Simulation summary

Formula; Space group; Method; dNN(Ag–Ag) [Å]; Minimum Ag–Sn interatomic distance [Å]
intermetallic AgSn; P6_3/mmc; r2SCAN; 2.79; 2.89